Simulation summary

| crystal | space group | case | method | remark | result | lab value |
|---|---|---|---|---|---|---|
| Ba2AsTaO6 | Fm-3m | - | r²SCAN | - | optical absorption threshold at 10 per micron 3.142 eV; reflectance (589 nm) 19.11 %; real refractive index (589 nm) 2.553; absorption index k at 589 nm 0.000; real refractive index (193 nm) 1.955; absorption index k at 193 nm 1.450 | - |
| YWN3 | Pmc2_1, No. 26 | - | RS-DDH | - | optical absorption threshold at 10 per micron 3.174 eV; reflectance (589 nm) 28.30 %; real refractive index (589 nm) 3.273; absorption index k at 589 nm 0.000; real refractive index (193 nm) 2.578; absorption index k at 193 nm 2.025 | - |
| cubic perovskite potassium niobate | - | ε_[001] = +3%, uniaxial | HSE | - | optical absorption threshold at 10 per micron 3.621 eV; reflectance (589 nm) 15.32 %; real refractive index (589 nm) 2.287; absorption index k at 589 nm 0.000; real refractive index (193 nm) 2.102 | unstrained KNbO3 (Amm2): refractive index 2.33 (at 633 nm) |
| Cs2CdPH | P21/m | - | HSE | - | optical absorption threshold at 10 per micron 2.527 eV; reflectance (589 nm) 20.07 %; real refractive index (589 nm) 2.623; absorption index k at 589 nm 0.000; real refractive index (193 nm) 1.708; absorption index k at 193 nm 1.054 | - |
| NaCuSe | Cmme, No. 67 | (001)-plane biaxial strain: +1% | GGA-PBEsol | - | optical absorption threshold at 10 per micron 2.806 eV; reflectance (589 nm) 21.83 %; real refractive index (589 nm) 2.754; absorption index k at 589 nm 0.013; real refractive index (193 nm) 1.432; absorption index k at 193 nm 1.424 | - |
| Mg2Cd5S5Se2 | Cm, No. 8 | - | r²SCAN | - | optical absorption threshold at 10 per micron 3.285 eV; reflectance (589 nm) 18.53 %; real refractive index (589 nm) 2.500; absorption index k at 589 nm 0.152; real refractive index (193 nm) 2.184; absorption index k at 193 nm 1.554 | - |
| In4BP3As2 | Imm2, No. 44 | - | HSE | - | optical absorption threshold at 10 per micron 2.288 eV; reflectance (589 nm) 33.78 %; real refractive index (589 nm) 3.741; absorption index k at 589 nm 0.348; real refractive index (193 nm) 1.628; absorption index k at 193 nm 2.648 | - |
| Mg2ZrTiO6 | R3 | +3% biaxial strain in the (11-20) plane | mTASK | - | optical absorption threshold at 10 per micron 4.904 eV; reflectance (589 nm) 10.85 %; real refractive index (589 nm) 1.982; absorption index k at 589 nm 0.000; real refractive index (193 nm) 2.337; absorption index k at 193 nm 0.804 | - |
| InGa6P4Sb3 | Cm, No. 8 | under uniaxial strain of +1.5% in the [010] direction, other dimensions fixed | HSE | - | optical absorption threshold at 10 per micron 2.237 eV; reflectance (589 nm) 35.62 %; real refractive index (589 nm) 3.922; absorption index k at 589 nm 0.381; real refractive index (193 nm) 1.337; absorption index k at 193 nm 2.793 | - |
| NdBiO2Te | P2_1/m, No. 11 | - | GGA-PBEsol | - | optical absorption threshold at 10 per micron 1.946 eV; reflectance (589 nm) 32.40 %; real refractive index (589 nm) 3.558; absorption index k at 589 nm 0.528; real refractive index (193 nm) 1.669; absorption index k at 193 nm 1.797 | - |
| Na4Y2ScInS8 | C2/m, No. 12 | (100)-plane biaxial strain: +2% | Hartree-Fock | - | optical absorption threshold at 10 per micron 9.645 eV; reflectance (589 nm) 8.083 %; real refractive index (589 nm) 1.794; absorption index k at 589 nm 0.000; real refractive index (193 nm) 1.958; absorption index k at 193 nm 0.000 | - |
| H4CrO2I2 | Pmna | at 2.5 GPa | HSE | - | optical absorption threshold at 10 per micron 2.910 eV; reflectance (589 nm) 11.76 %; real refractive index (589 nm) 2.044; absorption index k at 589 nm 0.000; real refractive index (193 nm) 2.411; absorption index k at 193 nm 0.562 | - |
| Ga3Al2P4Sb | R3m, No. 160 | (11-20)-plane biaxial strain: -2.25% | LAK | - | optical absorption threshold at 10 per micron 2.843 eV; reflectance (589 nm) 28.79 %; real refractive index (589 nm) 3.315; absorption index k at 589 nm 0.038; real refractive index (193 nm) 1.666; absorption index k at 193 nm 2.762 | - |
| Ta2VO6 | P42/mnm | - | HSE | not the ground state | optical absorption threshold at 10 per micron 1.618 eV; reflectance (589 nm) 27.41 %; real refractive index (589 nm) 2.653; absorption index k at 589 nm 1.129; real refractive index (193 nm) 2.394; absorption index k at 193 nm 1.202 | - |
| GaB4N3P2 | R3m | - | GW (G0W0@HSE06) | - | optical absorption threshold at 10 per micron 5.263 eV; reflectance (589 nm) 18.61 %; real refractive index (589 nm) 2.517; absorption index k at 589 nm 0.000; real refractive index (193 nm) 3.478; absorption index k at 193 nm 0.783 | - |
| SrNb2S6 | P-31m, No. 162 | - | HSE | - | optical absorption threshold at 10 per micron 1.954 eV; reflectance (589 nm) 37.27 %; real refractive index (589 nm) 3.841; absorption index k at 589 nm 1.029; real refractive index (193 nm) 1.604; absorption index k at 193 nm 1.735 | - |
| NaHTe | P4/nmm, No. 129 | - | r2SCAN+D3(BJ) | - | optical absorption threshold at 10 per micron 4.087 eV; reflectance (589 nm) 13.25 %; real refractive index (589 nm) 2.145; absorption index k at 589 nm 0.000; real refractive index (193 nm) 1.474; absorption index k at 193 nm 2.167 | - |
| PbSnMgTe3 | C2, No. 5 | - | M11 | - | optical absorption threshold at 10 per micron 5.452 eV; reflectance (589 nm) 24.39 %; real refractive index (589 nm) 2.951; absorption index k at 589 nm 0.000; real refractive index (193 nm) 5.445; absorption index k at 193 nm 2.624 | - |
| BeCd2Te3 | Cmc2_1, No. 36 | lattice parameters set to BeHg2Te3 values | HSE | - | optical absorption threshold at 10 per micron 3.218 eV; reflectance (589 nm) 24.02 %; real refractive index (589 nm) 2.922; absorption index k at 589 nm 0.001; real refractive index (193 nm) 1.762; absorption index k at 193 nm 2.457 | - |
| Bi3GaS3Te3 | Pm | +2.4% biaxial strain in the (001) plane, other dimensions held | rev-vdW-DF2 | - | optical absorption threshold at 10 per micron 1.450 eV; reflectance (589 nm) 52.24 %; real refractive index (589 nm) 5.113; absorption index k at 589 nm 2.336; real refractive index (193 nm) 1.128; absorption index k at 193 nm 1.342 | - |
| Ta2O5 (tantalum pentoxide) | C2/m, No. 12 | - | TPSS | - | optical absorption threshold at 10 per micron 3.814 eV; reflectance (589 nm) 12.02 %; real refractive index (589 nm) 2.062; absorption index k at 589 nm 0.000; real refractive index (193 nm) 1.922; absorption index k at 193 nm 1.172 | Ta2O5 (phase not stated): refractive index 2.27 (at 488 nm) |
| Mg2Pb5S5Se2 | Cm, No. 8 | - | GGA-PBEsol | - | optical absorption threshold at 10 per micron 1.932 eV; reflectance (589 nm) 45.45 %; real refractive index (589 nm) 4.993; absorption index k at 589 nm 0.836; real refractive index (193 nm) 1.377; absorption index k at 193 nm 1.644 | - |
| LiBSe2 | I-42d, No. 122 | ε_[001] = -1%, uniaxial | DD-r2SCANH | - | optical absorption threshold at 10 per micron 5.034 eV; reflectance (589 nm) 17.50 %; real refractive index (589 nm) 2.439; absorption index k at 589 nm 0.000; real refractive index (193 nm) 3.131; absorption index k at 193 nm 1.608 | - |
| PbZn7S7Se | P3m1, No. 156 | - | SCAN | - | optical absorption threshold at 10 per micron 2.635 eV; reflectance (589 nm) 23.03 %; real refractive index (589 nm) 2.842; absorption index k at 589 nm 0.090; real refractive index (193 nm) 2.543; absorption index k at 193 nm 2.004 | - |
| AgAuBr4 | C2/m | - | r2SCAN+D3(BJ) | - | optical absorption threshold at 10 per micron 0.776 eV; reflectance (589 nm) 26.10 %; real refractive index (589 nm) 2.401; absorption index k at 589 nm 1.195; real refractive index (193 nm) 2.561; absorption index k at 193 nm 0.998 | - |
| MgBi2O6 | P42/mnm | - | r2SCAN+rVV10 | - | optical absorption threshold at 10 per micron 2.189 eV; reflectance (589 nm) 20.03 %; real refractive index (589 nm) 2.543; absorption index k at 589 nm 0.409; real refractive index (193 nm) 1.810; absorption index k at 193 nm 0.699 | - |
| Sn3PbO8 | Pm | +1% biaxial strain in the (001) plane | HSE | - | optical absorption threshold at 10 per micron 3.144 eV; reflectance (589 nm) 15.77 %; real refractive index (589 nm) 2.317; absorption index k at 589 nm 0.033; real refractive index (193 nm) 2.125; absorption index k at 193 nm 0.639 | - |
| CdZnSi2O6 | P3m1, No. 156 | - | OFR2 | - | optical absorption threshold at 10 per micron 2.869 eV; reflectance (589 nm) 15.28 %; real refractive index (589 nm) 2.273; absorption index k at 589 nm 0.138; real refractive index (193 nm) 2.176; absorption index k at 193 nm 0.523 | - |
| AlB2N2As | P3m1, No. 156 | - | rSCAN | - | optical absorption threshold at 10 per micron 3.636 eV; reflectance (589 nm) 20.94 %; real refractive index (589 nm) 2.687; absorption index k at 589 nm 0.031; real refractive index (193 nm) 3.146; absorption index k at 193 nm 1.118 | - |
| BeCaO2 | I-42d, No. 122 | (001)-plane biaxial strain: +0.5% | r²SCAN | - | optical absorption threshold at 10 per micron 6.213 eV; reflectance (589 nm) 9.220 %; real refractive index (589 nm) 1.872; absorption index k at 589 nm 0.000; real refractive index (193 nm) 2.585; absorption index k at 193 nm 0.345 | - |
| Ag2HfSO6 | R3, No. 146 | - | r²SCAN | - | optical absorption threshold at 10 per micron 3.356 eV; reflectance (589 nm) 14.80 %; real refractive index (589 nm) 2.247; absorption index k at 589 nm 0.084; real refractive index (193 nm) 2.188; absorption index k at 193 nm 0.742 | - |
| Ag2InGaO4 | P312, No. 149 | - | HSE | - | optical absorption threshold at 10 per micron 4.235 eV; reflectance (589 nm) 14.70 %; real refractive index (589 nm) 2.243; absorption index k at 589 nm 0.002; real refractive index (193 nm) 1.584; absorption index k at 193 nm 1.378 | - |